Simulation summary

r2SCAN+rVV10 gives melt-quenched amorphous BSiON (28.7 at.% B, 14.2 at.% Si, 28.6 at.% O and 28.6 at.% N) (remark: a learned potential made the glass) a specific heat capacity in the harmonic approximation at 500 K of 1.14 J g⁻¹ K⁻¹ and a specific heat capacity in the harmonic approximation at 600 K of 1.24 J g⁻¹ K⁻¹.
r2SCAN+rVV10 predicts that melt-quenched amorphous silicon calcium oxide (Si0.71Ca0.29O1.71) (remark: a learned potential made the glass) has a specific heat capacity in the harmonic approximation at 500 K of 0.931 J g⁻¹ K⁻¹ and a specific heat capacity in the harmonic approximation at 600 K of 0.984 J g⁻¹ K⁻¹.
r2SCAN meta-GGA gives amorphous Co75B20Cr5 (remark: a learned potential made the glass) a specific heat capacity in the harmonic approximation at 500 K of 0.481 J g⁻¹ K⁻¹ and a specific heat capacity in the harmonic approximation at 600 K of 0.489 J g⁻¹ K⁻¹.
r2SCAN+rVV10 predicts that melt-quenched amorphous Ge-Se-As (32 at.% Se and 24 at.% As, balance Ge) (remark: a learned potential made the glass) has a specific heat capacity in the harmonic approximation at 500 K of 0.325 J g⁻¹ K⁻¹ and a specific heat capacity in the harmonic approximation at 600 K of 0.327 J g⁻¹ K⁻¹.
r2SCAN+rVV10 predicts that amorphous Si92H8 at 2.207 g/cm³ (remark: a learned potential made the glass) has a specific heat capacity in the harmonic approximation at 500 K of 0.861 J g⁻¹ K⁻¹ and a specific heat capacity in the harmonic approximation at 600 K of 0.885 J g⁻¹ K⁻¹.
r2SCAN+rVV10 predicts that melt-quenched amorphous S-Ge-Se-Sb (22 at.% Ge, 21 at.% Se and 13 at.% Sb, balance S) (remark: a learned potential made the glass) has a specific heat capacity in the harmonic approximation at 500 K of 0.385 J g⁻¹ K⁻¹ and a specific heat capacity in the harmonic approximation at 600 K of 0.389 J g⁻¹ K⁻¹.
r2SCAN+rVV10 predicts that melt-quenched amorphous Se-Sb-As (19 at.% Sb and 15 at.% As, balance Se) (remark: a learned potential made the glass) has a specific heat capacity in the harmonic approximation at 100 K of 0.214 J g⁻¹ K⁻¹, a specific heat capacity in the harmonic approximation at 150 K of 0.248 J g⁻¹ K⁻¹, a specific heat capacity in the harmonic approximation at 200 K of 0.264 J g⁻¹ K⁻¹, a specific heat capacity in the harmonic approximation at 250 K of 0.272 J g⁻¹ K⁻¹, a specific heat capacity in the harmonic approximation at room temperature of 0.277 J g⁻¹ K⁻¹ and a specific heat capacity in the harmonic approximation at 400 K of 0.282 J g⁻¹ K⁻¹.
r2SCAN+rVV10 predicts that melt-quenched amorphous tantalum bismuth titanium oxide (Ta0.74Bi0.14Ti0.12O2.3) (remark: a learned potential made the glass) has a specific heat capacity in the harmonic approximation at 100 K of 0.132 J g⁻¹ K⁻¹, a specific heat capacity in the harmonic approximation at 150 K of 0.191 J g⁻¹ K⁻¹, a specific heat capacity in the harmonic approximation at 200 K of 0.238 J g⁻¹ K⁻¹, a specific heat capacity in the harmonic approximation at 250 K of 0.273 J g⁻¹ K⁻¹, a specific heat capacity in the harmonic approximation at room temperature of 0.299 J g⁻¹ K⁻¹ and a specific heat capacity in the harmonic approximation at 400 K of 0.334 J g⁻¹ K⁻¹.
r2SCAN+rVV10 predicts that glassy 46ZnO·29GeO2·25SnO2 (remark: a learned potential made the glass) has a specific heat capacity in the harmonic approximation at 100 K of 0.201 J g⁻¹ K⁻¹, a specific heat capacity in the harmonic approximation at 150 K of 0.291 J g⁻¹ K⁻¹, a specific heat capacity in the harmonic approximation at 200 K of 0.361 J g⁻¹ K⁻¹, a specific heat capacity in the harmonic approximation at 250 K of 0.414 J g⁻¹ K⁻¹, a specific heat capacity in the harmonic approximation at room temperature of 0.453 J g⁻¹ K⁻¹ and a specific heat capacity in the harmonic approximation at 400 K of 0.505 J g⁻¹ K⁻¹.
r2SCAN+rVV10 predicts that melt-quenched amorphous Al-Zr-Si-O (cation ratio Al:Zr:Si = 76:18:6) (remark: a learned potential made the glass) has a specific heat capacity in the harmonic approximation at 100 K of 0.205 J g⁻¹ K⁻¹, a specific heat capacity in the harmonic approximation at 150 K of 0.352 J g⁻¹ K⁻¹, a specific heat capacity in the harmonic approximation at 200 K of 0.481 J g⁻¹ K⁻¹, a specific heat capacity in the harmonic approximation at 250 K of 0.586 J g⁻¹ K⁻¹, a specific heat capacity in the harmonic approximation at room temperature of 0.668 J g⁻¹ K⁻¹ and a specific heat capacity in the harmonic approximation at 400 K of 0.781 J g⁻¹ K⁻¹.
r2SCAN+rVV10 predicts that melt-quenched amorphous SiLaBON (24.3 at.% Si, 9.7 at.% La, 6.5 at.% B, 32.7 at.% O and 26.8 at.% N) (remark: a learned potential made the glass) has a specific heat capacity in the harmonic approximation at 100 K of 0.189 J g⁻¹ K⁻¹, a specific heat capacity in the harmonic approximation at 150 K of 0.290 J g⁻¹ K⁻¹, a specific heat capacity in the harmonic approximation at 200 K of 0.376 J g⁻¹ K⁻¹, a specific heat capacity in the harmonic approximation at 250 K of 0.449 J g⁻¹ K⁻¹, a specific heat capacity in the harmonic approximation at room temperature of 0.510 J g⁻¹ K⁻¹ and a specific heat capacity in the harmonic approximation at 400 K of 0.601 J g⁻¹ K⁻¹.
r2SCAN+rVV10 predicts that melt-quenched amorphous Se-Ge (49 at.% Ge, balance Se) (remark: a learned potential made the glass) has a specific heat capacity in the harmonic approximation at 100 K of 0.231 J g⁻¹ K⁻¹, a specific heat capacity in the harmonic approximation at 150 K of 0.275 J g⁻¹ K⁻¹, a specific heat capacity in the harmonic approximation at 200 K of 0.296 J g⁻¹ K⁻¹, a specific heat capacity in the harmonic approximation at 250 K of 0.307 J g⁻¹ K⁻¹, a specific heat capacity in the harmonic approximation at room temperature of 0.313 J g⁻¹ K⁻¹ and a specific heat capacity in the harmonic approximation at 400 K of 0.320 J g⁻¹ K⁻¹.
r2SCAN+rVV10 gives melt-quenched amorphous hafnium silicon aluminum oxide (Hf0.66Si0.25Al0.09O1.955) (remark: a learned potential made the glass) a specific heat capacity in the harmonic approximation at 500 K of 0.400 J g⁻¹ K⁻¹ and a specific heat capacity in the harmonic approximation at 600 K of 0.417 J g⁻¹ K⁻¹.
r2SCAN+rVV10 predicts that amorphous Ge34Se50Te16 (remark: a learned potential made the glass) has a specific heat capacity in the harmonic approximation at 100 K of 0.206 J g⁻¹ K⁻¹, a specific heat capacity in the harmonic approximation at 150 K of 0.245 J g⁻¹ K⁻¹, a specific heat capacity in the harmonic approximation at 200 K of 0.264 J g⁻¹ K⁻¹, a specific heat capacity in the harmonic approximation at 250 K of 0.274 J g⁻¹ K⁻¹, a specific heat capacity in the harmonic approximation at room temperature of 0.280 J g⁻¹ K⁻¹ and a specific heat capacity in the harmonic approximation at 400 K of 0.286 J g⁻¹ K⁻¹.
r2SCAN+rVV10 predicts that melt-quenched amorphous C:H (19 at.% H, 2.206 g/cc) (remark: a learned potential made the glass) has a specific heat capacity in the harmonic approximation at 500 K of 1.40 J g⁻¹ K⁻¹ and a specific heat capacity in the harmonic approximation at 600 K of 1.60 J g⁻¹ K⁻¹.
r2SCAN+rVV10 gives melt-quenched amorphous Si-Ge-Se-S (29 at.% Ge, 22 at.% Se and 19 at.% S, balance Si) (remark: a learned potential made the glass) a specific heat capacity in the harmonic approximation at 500 K of 0.449 J g⁻¹ K⁻¹ and a specific heat capacity in the harmonic approximation at 600 K of 0.455 J g⁻¹ K⁻¹.
r2SCAN+rVV10 gives melt-quenched amorphous Te-Si (26 at.% Si, balance Te) (remark: a learned potential made the glass) a specific heat capacity in the harmonic approximation at 100 K of 0.171 J g⁻¹ K⁻¹, a specific heat capacity in the harmonic approximation at 150 K of 0.199 J g⁻¹ K⁻¹, a specific heat capacity in the harmonic approximation at 200 K of 0.214 J g⁻¹ K⁻¹, a specific heat capacity in the harmonic approximation at 250 K of 0.224 J g⁻¹ K⁻¹, a specific heat capacity in the harmonic approximation at room temperature of 0.229 J g⁻¹ K⁻¹ and a specific heat capacity in the harmonic approximation at 400 K of 0.236 J g⁻¹ K⁻¹.
r2SCAN+rVV10 gives melt-quenched amorphous Se-Sb-Ge-S (25 at.% Sb, 10 at.% Ge and 10 at.% S, balance Se) (remark: a learned potential made the glass) a specific heat capacity in the harmonic approximation at 100 K of 0.209 J g⁻¹ K⁻¹, a specific heat capacity in the harmonic approximation at 150 K of 0.247 J g⁻¹ K⁻¹, a specific heat capacity in the harmonic approximation at 200 K of 0.265 J g⁻¹ K⁻¹, a specific heat capacity in the harmonic approximation at 250 K of 0.275 J g⁻¹ K⁻¹, a specific heat capacity in the harmonic approximation at room temperature of 0.281 J g⁻¹ K⁻¹ and a specific heat capacity in the harmonic approximation at 400 K of 0.287 J g⁻¹ K⁻¹.
r2SCAN+rVV10 predicts that amorphous Hf67Ti27Zn6 oxide (remark: a learned potential made the glass) has a specific heat capacity in the harmonic approximation at 100 K of 0.135 J g⁻¹ K⁻¹, a specific heat capacity in the harmonic approximation at 150 K of 0.203 J g⁻¹ K⁻¹, a specific heat capacity in the harmonic approximation at 200 K of 0.258 J g⁻¹ K⁻¹, a specific heat capacity in the harmonic approximation at 250 K of 0.298 J g⁻¹ K⁻¹, a specific heat capacity in the harmonic approximation at room temperature of 0.328 J g⁻¹ K⁻¹ and a specific heat capacity in the harmonic approximation at 400 K of 0.367 J g⁻¹ K⁻¹.
r2SCAN+rVV10 predicts that melt-quenched amorphous aluminum strontium hafnium oxide (Al0.45Sr0.33Hf0.22O1.445) (remark: a learned potential made the glass) has a specific heat capacity in the harmonic approximation at 100 K of 0.185 J g⁻¹ K⁻¹, a specific heat capacity in the harmonic approximation at 150 K of 0.271 J g⁻¹ K⁻¹, a specific heat capacity in the harmonic approximation at 200 K of 0.339 J g⁻¹ K⁻¹, a specific heat capacity in the harmonic approximation at 250 K of 0.392 J g⁻¹ K⁻¹, a specific heat capacity in the harmonic approximation at room temperature of 0.431 J g⁻¹ K⁻¹ and a specific heat capacity in the harmonic approximation at 400 K of 0.485 J g⁻¹ K⁻¹.
r2SCAN+rVV10 predicts that melt-quenched amorphous Ge-Se-Si (33 at.% Se and 27 at.% Si, balance Ge) (remark: a learned potential made the glass) has a specific heat capacity in the harmonic approximation at 100 K of 0.226 J g⁻¹ K⁻¹, a specific heat capacity in the harmonic approximation at 150 K of 0.288 J g⁻¹ K⁻¹, a specific heat capacity in the harmonic approximation at 200 K of 0.324 J g⁻¹ K⁻¹, a specific heat capacity in the harmonic approximation at 250 K of 0.346 J g⁻¹ K⁻¹, a specific heat capacity in the harmonic approximation at room temperature of 0.360 J g⁻¹ K⁻¹ and a specific heat capacity in the harmonic approximation at 400 K of 0.375 J g⁻¹ K⁻¹.
r2SCAN+rVV10 predicts that amorphous Hf66Ba18Al16 oxide (remark: a learned potential made the glass) has a specific heat capacity in the harmonic approximation at 500 K of 0.350 J g⁻¹ K⁻¹ and a specific heat capacity in the harmonic approximation at 600 K of 0.361 J g⁻¹ K⁻¹.
r2SCAN meta-GGA predicts that melt-quenched amorphous W-Fe-P-N (18 at.% Fe, 11 at.% P and 7 at.% N, balance W) (remark: a learned potential made the glass; some cells are partly ordered) has a specific heat capacity in the harmonic approximation at 100 K of 0.114 J g⁻¹ K⁻¹, a specific heat capacity in the harmonic approximation at 150 K of 0.142 J g⁻¹ K⁻¹, a specific heat capacity in the harmonic approximation at 200 K of 0.157 J g⁻¹ K⁻¹, a specific heat capacity in the harmonic approximation at 250 K of 0.166 J g⁻¹ K⁻¹, a specific heat capacity in the harmonic approximation at room temperature of 0.172 J g⁻¹ K⁻¹ and a specific heat capacity in the harmonic approximation at 400 K of 0.179 J g⁻¹ K⁻¹.
r2SCAN+rVV10 gives melt-quenched amorphous AlSiON (18.5 at.% Al, 18.5 at.% Si, 59.2 at.% O and 3.8 at.% N) (remark: a learned potential made the glass) a specific heat capacity in the harmonic approximation at 100 K of 0.241 J g⁻¹ K⁻¹, a specific heat capacity in the harmonic approximation at 150 K of 0.403 J g⁻¹ K⁻¹, a specific heat capacity in the harmonic approximation at 200 K of 0.543 J g⁻¹ K⁻¹, a specific heat capacity in the harmonic approximation at 250 K of 0.660 J g⁻¹ K⁻¹, a specific heat capacity in the harmonic approximation at room temperature of 0.757 J g⁻¹ K⁻¹ and a specific heat capacity in the harmonic approximation at 400 K of 0.898 J g⁻¹ K⁻¹.